{"formula": "GaBC", "sg": "P-6m2, No. 187", "xc": "PBE", "remark": "without LO-TO splitting", "highest phonon wavenumber at q = 0 (without LO–TO splitting) [cm^-1]": 694}
{"formula": "Al3Ga2YN6", "sg": "Cm, No. 8", "xc": "PBEsol", "density ρ [g cm⁻³]": 4.631, "mean distance to the closest neighbouring atom [Å]": 1.921, "cell parameter a [Å]": 5.656, "unit-cell edge length b [Å]": 9.776, "c [Å]": 5.102, "conventional unit cell angle β [degrees]": 90.10}
{"formula": "VSiC2", "sg": "P3m1, No. 156", "case": "on the lattice of WSiC2", "xc": "AM05", "near-Fermi-level density of states (DOS, window half-width ≈ 0.2 eV) [states/eV per atom]": 0.322}
{"formula": "InAg", "sg": "P-6m2, No. 187", "xc": "MACE-MPA-0 (machine-learned potential)", "mean atomic volume [Å³/atom]": 21.2}
{"formula": "Mo2W2Se7Te", "sg": "Pm, No. 6", "case": "-1.5% biaxial strain in the (100) plane", "xc": "rev-vdW-DF2", "mh* (harmonic average over directions) [m_e]": 1.159, "elastic strain energy [meV atom⁻¹]": 6.403, "⟨σ∥⟩ (tension positive) [GPa]": -3.207}
{"formula": "Nb5C2N3", "sg": "R-3m, No. 166", "case": "+3% biaxial strain in the (10-10) plane", "xc": "PET-OMAD-S (machine-learned potential)", "elastic strain energy [meV atom⁻¹]": 25.49, "⟨σ∥⟩ (tension positive) [GPa]": 12.47}
{"formula": "SiGe", "sg": "I-4m2, No. 119", "xc": "PBEsol", "near-Fermi-level density of states (DOS, window half-width ≈ 0.2 eV) [states/eV per atom]": 0.363, "Fermi-surface average of vF [10⁵ m/s]": 13.19}
{"formula": "In3P2Sb", "sg": "P3m1, No. 156", "xc": "PET-OMat-S (machine-learned potential)", "elastic constant C44 [GPa]": 22.83}
{"formula": "Ti2Sn", "sg": "P63/mmc", "case": "+0.5% biaxial strain in the (0001) plane", "xc": "PBE", "remark": "doubtful", "near-Fermi-level density of states (DOS, window half-width ≈ 0.2 eV) [states/eV per atom]": 0.607}
{"formula": "As2Se3", "case": "freestanding sheet, -1.2% uniaxial strain along a shortest lattice vector", "xc": "HSE06+D3(BJ)", "IP [eV]": 5.33}
{"formula": "SnCs4PI3", "sg": "P-6m2, No. 187", "case": "+0.5% uniaxial strain along [0001]", "xc": "PBE+D3", "remark": "doubtful", "elastic strain energy [meV atom⁻¹]": 0.194}
{"formula": "Ga4TeSeS2", "sg": "P3m1, No. 156", "case": "-0.8% biaxial strain in the (0001) plane", "xc": "PET-MAD-S 1.6+D3(BJ) (machine-learned potential)", "mean atomic volume [Å³/atom]": 23.9}
{"formula": "CuFeSe2", "sg": "R-3m", "case": "started as R-3m", "lab value": "CuFeSe2 (eskebornite, Pm-3m): density = 5.44 g/cm³ (calculated from X-ray cell)", "xc": "PBEsol", "cell parameter a [Å]": 3.421, "c [Å]": 18.74, "density ρ [g cm⁻³]": 7.275, "mean distance to the closest neighbouring atom [Å]": 2.504, "minimum nearest-neighbour distance for Cu [Å]": 2.546}
{"formula": "Pd4GeSi3", "sg": "R3, No. 146", "xc": "PBE", "near-Fermi-level density of states (DOS, window half-width ≈ 0.2 eV) [states/eV per atom]": 0.305}
{"formula": "BaLaAuSi3", "sg": "Amm2", "xc": "LDA", "ΔHf [eV atom⁻¹]": -0.66}
{"formula": "Ni2CoMn", "sg": "Pmmm, No. 47", "case": "-1.6% biaxial strain in the (001) plane", "xc": "PW91", "remark": "not the ground state", "calculated energy band gap [eV]": 0.00}
{"formula": "In8SeSTe6", "sg": "Cmm2", "case": "+3% uniaxial strain along [001]", "xc": "PBE", "mean atomic volume [Å³/atom]": 33.2}
{"formula": "YSi2NbO8", "sg": "I-4m2, No. 119", "xc": "MACE-MPA-0+D3(BJ) (machine-learned potential)", "remark": "without LO-TO splitting", "highest phonon wavenumber at q = 0 (without LO–TO splitting) [cm^-1]": 1014}
{"formula": "TiHfO4", "sg": "I41/a, No. 88", "lab value": "TiHfO4 (Pbcn): density = 7.21 g/cm³", "xc": "PBEsol", "density ρ [g cm⁻³]": 7.705, "mean distance to the closest neighbouring atom [Å]": 1.893, "cell parameter a [Å]": 4.924, "c [Å]": 10.32, "minimum nearest-neighbour distance for Ti [Å]": 1.847}
{"formula": "NbZrN2", "sg": "I41/amd, No. 141", "xc": "LDA", "mean atomic volume [Å³/atom]": 11.0}
{"formula": "Janus SnSSe", "sg": "P3m1, No. 156", "xc": "PBE+D3(BJ)", "ΔHf [eV atom⁻¹]": -0.45}
{"formula": "PtSnSe4", "case": "freestanding sheet, -1% biaxial strain in its plane", "xc": "PET-MAD-S 1.6 (machine-learned potential)", "elastic strain energy [meV atom⁻¹]": 2.288, "mean in-plane 2D stress (positive = tensile) [N/m]": -0.893}
{"formula": "Hf3SrBa2O9", "sg": "P4/mmm, No. 123", "xc": "HSEsol", "calculated Eg^dir [eV]": 5.313}
{"formula": "Ti3C2Ta", "sg": "P63/mmc", "xc": "WC", "near-Fermi-level density of states (DOS, window half-width ≈ 0.4 eV) [states/eV per atom]": 0.616}
{"formula": "ZrHf3O8", "sg": "Cmmm, No. 65", "case": "at 2.5 GPa", "xc": "r2SCAN", "calculated Eg^dir [eV]": 4.028}
{"formula": "ReSSe", "case": "freestanding sheet", "xc": "PBE", "vacuum work function [eV]": 4.18}
{"formula": "SnSe2", "case": "freestanding sheet, on the lattice of SnS2", "xc": "HSEsol", "calculated energy band gap [eV]": 1.26}
{"formula": "Cu3N", "sg": "Pm-3m", "case": "-2.4% uniaxial strain along [001]", "lab value": "unstrained Cu3N (Pm-3m): density = 5.84 g/cm³ (298 K)", "xc": "PBEsol", "density ρ [g cm⁻³]": 6.360, "mean distance to the closest neighbouring atom [Å]": 1.874, "d_min(N–first shell) [Å]": 1.847, "longest center-to-vertex distance in the N coordination polyhedron [Å]": 1.901, "mean lateral strain ε_lat [%]": 0.445}
{"formula": "α-quartz-type CO2", "xc": "SevenNet-l3i5 (machine-learned potential)", "relative total energy (P6422 phase taken as zero) [meV atom⁻¹]": -119.6}
{"formula": "Ge3Si", "sg": "P3m1, No. 156", "case": "-1.5% uniaxial strain along [0001]", "xc": "PBEsol", "cell parameter a [Å]": 3.956, "c [Å]": 6.411, "density ρ [g cm⁻³]": 4.702, "mean distance to the closest neighbouring atom [Å]": 2.403, "d_min(Si–first shell) [Å]": 2.389, "longest center-to-vertex distance in the Si coordination polyhedron [Å]": 2.406}
{"formula": "B2 ZnTi", "case": "started as CsCl type", "xc": "r2SCAN", "mean atomic volume [Å³/atom]": 15.2}
{"formula": "corundum-type Ga2O3", "case": "at 1.5 GPa", "lab value": "Ga2O3 (α, corundum, R-3c) at ambient pressure: band gap = 5.1 eV", "xc": "PBE", "calculated energy band gap [eV]": 2.52}